DD-PBE0 on HSE06 geometries run on monoclinic HfO2 (P2_1/c, monoclinic), Nb_{Hf}–Ba_{Hf} pair, charge -2, spin 1/2, about C1 symmetry, nucleus: O with 1 Hf at 1.99 Å, 1 Nb at 1.99 Å and 1 Ba at 2.55 Å, 1.99 Å from the atom with the most spin finished: isotropic hyperfine parameter a for ¹⁷O = 3.69 MHz, A_dip(¹⁷O) (A∥ = A_iso + 2A_dip) = -5.58 MHz, spin density integrated over the atom's Voronoi cell = 0.045 electrons
LAK on r²SCAN geometries run on amorphous 1:1:4 indium-gallium-zinc oxide, Ga atom (bonded to 4 O at 1.82 to 1.88 Å), non-defective cell, melt-quench realization 5 (remark: such values missed their lab check; a learned potential made the glass) finished: ⁷¹Ga QCC (C_Q) = 10.7 MHz
RPBE//rev-vdW-DF2 run on Si3H8 adsorbed on Si-terminated tetragonal MoSi2(112) precovered with 2.4 (CH3)3CN per nm², 1.65 nm² of surface per periodic cell (remark: the same calculation in rev-vdW-DF2 missed its lab check on clean surfaces) finished: surface binding energy of the adsorbate, E_b (negative if bound) = 0.27 eV
HISS run on interstitial-type C defect near the boundary of non-crystalline Al2O3 on non-crystalline InGaZn4O7, 3.5 Å into the amorphous InGaZn4O7 from interface 2, bonded to 3 O at charge +4, bonded to 1 In + 2 O at charge +2 (remark: one site in one model; includes a wider rearrangement of the stack; not converged with the cell's size; the same calculation in HSE06 missed its lab check) finished: Fermi level above the amorphous InGaZn4O7 VBM at which charge states +4 and +2 have equal formation energy = 2.35 eV
harmonic transition-state theory on RPBE//rev-vdW-DF2 run on bond scission in adsorbed SiHC(CH3)(NCH3)2 yielding SiC(CH3)(NCH3)2* + H* on the Ni/Si termination of NiSi(010) (Miller indices for b < a < c) (remark: the surface itself rearranges) finished: log10 of the forward rate coefficient in s⁻¹ at 200 °C = 8.5, log10 of the forward rate coefficient in s⁻¹ at 300 °C = 9.3, log10 of the forward rate coefficient in s⁻¹ at 400 °C = 9.9
RPBE//r²SCAN+rVV10 run on hydroxylated rutile SnO2(110), with 4.7 terminal OH and 4.7 bridging OH per nm², etch step *Sn + *OH + HBr(g) → *Sn-Br + H2O(g) (HBr turning OH into H2O), computational cell spanning 1.29 nm² in the surface plane (remark: not checked against measurements; sensitive to the slab's thickness) finished: adsorption energy of the pre-reaction complex (negative if exothermic) = 0.05 eV, E(separated products) − E(separated reactants) = -0.37 eV, ΔE_rxn from isolated reactants to adsorbed products (before desorption) = -0.36 eV, energy required to desorb the volatile reaction product = -0.01 eV
optB88-vdW//rev-vdW-DF2 run on the reaction SiHCl3* → SiHCl2* + Cl* on Si-terminated tetragonal WSi2(112) precovered with 8.0 Cl per nm², 1.24 nm² cell (remark: the same calculation in rev-vdW-DF2 missed its lab check on clean surfaces' barriers; the layer has a lower arrangement that the search missed; the surface itself rearranges; counts from the reactant's rearranged layer; the top may be too high, as its layer is in a higher form than the reactant's; may include a further rebuilding of the surface) finished: transition-state energy relative to the gas-phase reactant = 3.25 eV, difference in gas-referenced transition-state energy between the covered and clean surfaces (covered − clean) = 3.19 eV
DFT (PBEsol) run on (100)-oriented anatase TiO2/HfO2 superlattice, (3,1) stacking, relaxed at σ = 0, space group P21/m, referred to ideal anatase axes (remark: not checked against measurements) finished: cell parameter a = 3.807 angstrom, lattice constant b = 3.834 angstrom, unit-cell dimension c = 9.857 angstrom, cell volume per formula unit = 35.96 Å^3, max(abs(α − 90°), abs(β − 90°), abs(γ − 90°)) = 0.6 degrees
r²SCAN-D4//ωB97X-D3(BJ) run on the reactant complex of the gas-phase abstraction W(CH3)6 + Cl → W(CH2)(CH3)5 + HCl, doublet (remark: not checked against measurements) finished: ΔH_298 with respect to the isolated reactants = -69.6 kJ/mol
r²SCAN+rVV10 run on La-doped rocksalt Zn0.67Mg0.33O with La on 4.17% of cation sites and charge-compensating cation vacancies on 2.08%, unstressed, disorder represented by a single Zn29Mg16La2O48 quasirandom cell finished: average Bader charge of Zn = 1.31 e, average Bader charge of Mg = 1.75 e, average Bader charge of La = 2.02 e, average Bader charge of O = -1.46 e
rev-vdW-DF2 run on CH2C(CH)O adsorbed on Al/Ru-terminated RuAl(110) (remark: this method missed its lab check) finished: formation energy w.r.t. CH4(g) + H2O(g) + H2(g) = 2.58 eV
r²SCAN+rVV10 run on free-standing (011) slab of polar orthorhombic (Pca21) ZrO2 with 6 cation layers, polar c axis, bare surfaces (remark: not checked against measurements; it may have no barrier to the lower form; only metastable; the k-mesh can miss a band edge) finished: electron affinity of the P+ face measured from the bulk E_C = 1.57 eV, electron affinity χ of the negatively poled surface, referenced to the bulk conduction band minimum = 2.63 eV
r²SCAN ΔSCF on HSE06 geometries run on amorphous SiO2 capped with amorphous Al2O3, Al atom (bonded to 5 O at 1.81 to 2.01 Å; 4.0 Å from the defect's centre; at the interface) at an O vacancy with added 2 H (charge +4; 1.4 Å into the amorphous Al2O3 from the interface) in a stack (remark: atoms' shifts narrowly missed their lab check; one small model of the interface; includes a wider rearrangement of the stack; an unsure alignment; the passivant doesn't stay bonded at the defect; the frozen core made Al's shifts 12% off in test molecules) finished: Al 2p binding energy shift relative to the average inside the defect-free amorphous Al2O3 = 3.22 eV
harmonic transition-state theory on r²SCAN+rVV10//rev-vdW-DF2 run on elementary step MoOF4* → MoOF3* + F* on O-covered Mo(110) with 10.7 preadsorbed O atoms per nm², 1.12 nm² of surface per periodic cell (remark: the same calculation in rev-vdW-DF2 missed its lab check on clean surfaces' barriers; the layer rearranges into a higher form than its reference, and a lower one may exist; the layer has a lower arrangement that the search missed) finished: log10 k_b (s⁻¹ per site, unit coverages) at 300 °C = 1.1
ωB97M-V//ωB97X-D3(BJ) run on the gas-phase dissociation HfCl3(hmds) → HfCl2(hmds) + Cl, hmds: bis(trimethylsilyl)amido (remark: not checked against measurements) finished: bond dissociation energy at 0 K = 5.26 eV
RPBE + harmonic transition-state theory on rescaled r²SCAN geometries and vibrations run on Pd2Si (P-62m, hexagonal), interstitial Cl (Cl_{i}) diffusion, Cl displacing Pd from its site, fastest direction, diffusion almost isotropic (remark: not checked against measurements; the whole cell distorts at a saddle, so it may depend much on the cell's size; the small cell strains the saddle, raising its energy; the barrier within one plane is at rougher settings; one hop wasn't confirmed by a DFT saddle, so a barrier may be higher; a lower path may have been missed) finished: common logarithm of the diffusion constant in m² s⁻¹ at 100 °C = -32.0, common logarithm of the diffusion constant in m² s⁻¹ at 400 °C = -20.6, common logarithm of the diffusion constant in m² s⁻¹ at 800 °C = -15.1, effective activation energy of diffusivity, −k_B d(ln D)/d(1/T), at 400 °C = 1.98 eV, log10 D_0 (D_0 in m²/s, T = 400 °C) = -5.8
DFT (r2SCAN) run on bixbyite Sc2O3, N_{O}–N_{O} pair, charge +3, C1 symmetry, atom: one of the defect's two N, with 1 N and 3 Sc as neighbours finished: highest local vibrational mode (LVM) frequency with only this atom allowed to move = 1345 1/cm, Einstein wavenumber along the intermediate principal axis (all other atoms fixed) = 386 1/cm, lowest principal Einstein frequency of the atom with the rest of the lattice held fixed = 137 1/cm
HSE06 at r²SCAN's lattice run on quartz-type GeO2, V_{O}–P_{Ge} pair, charge -1, C1 symmetry, local vibrational mode: the highest of 7, mainly a stretch of O-P (remark: its lab check passed, but had no case like this) finished: harmonic wavenumber = 1247 1/cm
HSE06 ΔSCF on r²SCAN+rVV10 geometries run on AlN(0001) with its top Al layer fully capped by NH2 and NH3 in a 3:1 ratio, F atom (no bond to the surface; accepting 3 H bonds from N) of reacted hexafluorobutadiene (split into C4HF5 (with H from the slab, on N) and F (with no bond to the surface)), adsorption density 1.00 nm⁻² (remark: not checked against measurements; the slab has an unscreened polarization field; other products may be lower) finished: shift in F 1s binding energy relative to F–C in gaseous C4F6 at 1.35 Å bond length = -7.61 eV
LAK on r²SCAN geometries run on amorphous 1:1:2 indium-gallium-zinc oxide, In atom (bonded to 5 O at 2.08 to 2.23 Å), non-defective cell, melt-quench realization 8 (remark: such values missed their lab check, which had only other elements; a learned potential made the glass) finished: ¹¹⁵In quadrupole coupling C_Q (eQV_zz/h) = -230 MHz
PBEsol on r²SCAN geometries run on ZrC (Fm-3m, cubic), Mn_{Zr} defect (remark: not checked against measurements) finished: defect formation energy of dissolved Mn, chemical potentials fixed by bulk Mn and bulk Zr = 3.94 eV
rev-vdW-DF2 run on reaction Ir(C2H4)2(Cp)* → Ir(cyclo[CCHCHCHCH])(C2H4)2* + H* on Si-terminated IrSi(011) (axes b < a < c) (remark: this method puts whole depositions too far uphill; an adsorbate's ring lies on the surface, and has nearly left its metal) finished: ΔE_rxn (species adsorbed separately) = -0.80 eV
DFT (PBEsol) run on clean Si(001)-2×1, band of the umbrella of SiH3 bonded to C (mixed with the antisymmetric deformation of SiH3 bonded to C; one mode per cell) at the reacting site after the step SiH4(g) → SiH3* + H* (at the two atoms of one dimer (bare Si and bare C)), 2.4 nm² cell (remark: not checked against measurements; another conformer than in r2SCAN+rVV10; the product may have lower forms) finished: IR intensity per cell with the field normal to the surface = 48 km/mol
PBEsol ΔSCF on r²SCAN geometries run on wurtzite GaN (P63mc), Ge on Ga's site next to Zn on Ga's site, charge 0, atom: Ge with 4 N at 1.85 to 1.89 Å, part of the defect (remark: such values missed their lab check) finished: Ge 2p core-level binding energy shift relative to substitutional Ge on the Ga site in charge state +1 = -0.49 eV
r²SCAN+rVV10 run on amorphous LaAlO3, reaction La-O + H2 → La-H + H-O of one molecule with one La-O bond, at one 2.22 Å bond picked for a low product, with the attacked La bonded to 6 O, and the leaving O to 3 La at angles of 118° and 127° to the bond (remark: a learned potential made the glass; the attacked bond doesn't fully break) finished: change in zero-point energy from the isolated gas molecule and empty glass to the transition state = 0.10 eV, ZPE correction to ΔE_rxn (relative to the separated gas molecule and glass) = 0.19 eV
harmonic transition-state theory on RPBE//rev-vdW-DF2 run on the reaction Rh(EtCp)(cod)* + O* → Rh(cyclo[C(CHCH3)CHCHCHCH])(cod)* + OH* on Rh(211), cod: 1,5-cyclooctadiene (remark: a bond is so stretched that an adsorbate may be little more than its pieces; an adsorbate's ring lies on the surface, and has nearly left its metal; the barrier may be far too high, as the path may not begin at the reactant's lowest pose) finished: log10 k_b (s⁻¹ per site, unit coverages) at 300 °C = -14.1
ωB97M-V/SMD//B3LYP-D4 run on the aqueous cleavage of the Si-O bond of SiH2(GeH3)-OH (a cluster model of SiGe) by F⁻, 3 further explicit waters, etchant at 1 mol/L, associative path (remark: this method missed its lab check; rough, as its top isn't a saddle) finished: in vacuo electronic energy contribution to the free energy of activation at 25 °C = 1.0 kJ/mol, continuum solvation contribution to ΔG‡ at 25 °C = 27.7 kJ/mol, ZPE correction to the activation free energy at 25 °C = 2.2 kJ/mol, thermal enthalpy contribution to ΔG‡ at 25 °C = -0.3 kJ/mol, ΔG‡ − ΔH‡ at 25 °C (entropic term, −TΔS‡) = 52.3 kJ/mol
LAK on r²SCAN geometries run on amorphous indium zinc oxide with an atomic In:Zn ratio of 1:5, Zn atom (bonded to 5 O and 1 H; to 4 O without the defect; 2.13 Å from the defect) at an O vacancy with one H 4.0 Å away (charge -1; as H on metal; the missing O was bonded to 4 Zn; the metals nearest to the vacant site are In at 1.9 Å, Zn at 2.0 Å, Zn at 2.0 Å, Zn at 2.0 Å and In at 3.2 Å) (remark: such values missed their lab check; a learned potential made the glass; it may ionize in a larger cell; metals trap two of the electrons, and in HSE06 such forms are almost never as stable as charge +1) finished: ⁶⁷Zn quadrupolar coupling constant C_Q = -17.8 MHz
rev-vdW-DF2 run on α-cristobalite SiO2(101) with 4.9 single silanols per nm², band of the bend of OH bonded to Si (mixed with the Si-O stretch of OH bonded to Si; one mode per cell) at the reacting site after the step O-MoCl3(OH)* + H2O → O-MoCl2(OH)2* + HCl (earlier: MoCl5 binds at O-H and loses Cl as HCl, then H2O replaces the grafted group's Cl with OH, releasing HCl), 1.6 nm² cell (remark: such values missed their lab check in r2SCAN+rVV10; the product may have lower forms) finished: harmonic wavenumber = 993 1/cm
transition-state theory with Eckart tunneling on r²SCAN-D4//ωB97X-D3(BJ) run on oxidative addition reaction Mo(CH2CHCHCH2)2 + SiH2Cl2 → Mo(CH2CHCHCH2)2(SiH2Cl)Cl in the gas phase (remark: the same calculation in ωB97M-V missed its lab check on rates; in ωB97M-V at 300 °C it's limited by collisions, so only an upper bound; needs a change of spin, so may be far slower; another path, which needs no crossing of spins, may set the rate; overstated, as the saddle lies below the reactants; may be far slower at low pressure) finished: log10(k_∞/cm³ molecule⁻¹ s⁻¹) at 100 °C on the singlet surface = -9.6, log10(k_∞/cm³ molecule⁻¹ s⁻¹) at 200 °C on the singlet surface = -9.5, log10(k_∞/cm³ molecule⁻¹ s⁻¹) at 300 °C on the singlet surface = -9.5, log10(k_∞/cm³ molecule⁻¹ s⁻¹) at 400 °C on the singlet surface = -9.5
r²SCAN+rVV10 on rev-vdW-DF2 geometries run on clean Pt(111) single-crystal surface, ordered monolayer of the phosphonic acid C11H23O3P (R-PO(OH)2 → RPO3H* + ½ H2, R = undec-10-enyl) (remark: not checked against measurements; a small difference, which magnifies errors; at one density or more, includes a rearrangement of the surface) finished: differential reaction energy per molecule from 4.28 to 5.00 molecules/nm² (negative = favorable) = -2.1 eV
RPBE on r²SCAN geometries run on Ta (Im-3m, cubic), Bi_{Ta} defect (remark: not checked against measurements) finished: E_sol(Bi) vs. bulk Bi = 0.90 eV